Simulation summary

| crystal | space group | method | remark | me* [m0] |
|---|---|---|---|---|
| RbZnAuS₂ | #67 | PBEsol | doubtful | 0.44 |
| LuSi₂TaO₈ | #82 | r2SCAN | doubtful | 5.41 |
| LuSb₂O₄Cl | #123 | r2SCAN+D3(BJ) | - | 0.28 |
| In3GaS2Se4 | P1 | PBEsol | - | 0.12 |
| NaBa₂AgBr₆ | #146 | r2SCAN+D3(BJ)-ATM | - | 0.38 |
| RbKBr2F2 | Cmcm | PBEsol | - | 1.00 |
| Al₅P₃As₂ | #44 | r2SCAN+D3(BJ) | doubtful | 0.33 |
| Zn₂SnSiO₆ | #146 | r2SCAN+rVV10 | - | 0.28 |
| Li₄NBr | #166 | LDA | - | 0.38 |
| NaLaOsH6 | F-43m | r2SCAN | - | 0.81 |
| Al₄SeS₅ | #1 | PBEsol | doubtful | 0.27 |
| Li₂TiF₆ | #162 | PBEsol | doubtful | 9.06 |
| AgZnAsS₄ | #82 | r2SCAN | doubtful | 0.31 |
| Y2O2Te | P-3m1 | PBEsol | - | 0.61 |
| Au₂Al₂Se₃Te | #5 | WC | - | 0.13 |
| Zn₃HgSSeTe₂ | #8 | PBEsol | - | 0.06 |
| Si3GeSn2 | I-4m2 | TASK | - | 0.15 |
| ZnSnSbP | #9 | r2SCAN | - | 0.05 |
| BiGaSO₆ | #149 | PBEsol | - | 0.71 |
| CuZnHgBS4 | I-4 | r2SCAN | - | 0.20 |
| Li₃PSe₄ | #215 | LDA | - | 0.64 |
| CsCuCdSe2 | Cmme | AK13 | - | 0.61 |
| K₂SCl₄IBr | #79 | PBEsol | - | 0.47 |
| Y2ScInN4 | Cmmm | rVV10 | - | 0.24 |
| Ca₃Ga₂O₆ | #139 | r2SCAN+D3(BJ)-ATM | - | 0.41 |
| Sr₂Mg₃O₅ | #71 | r2SCAN | - | 0.46 |
| Cs₂Ag₂TiTe₄ | #21 | HSE06 | - | 0.74 |
| LiMgP | #166 | LDA | - | 0.32 |
| AcZn₂PAsN₃ | #8 | r2SCAN | - | 0.29 |
| Ge7S5SeTe | R3m | r2SCAN | doubtful: it relaxed to a cell whose proportions differ from the given one's by over 8% | 0.27 |
| Mg₃Zn₂Se₅ | #166 | r2SCAN | - | 0.25 |
| TiSi₂C₃ | #186 | GLLB-SC | - | 1.34 |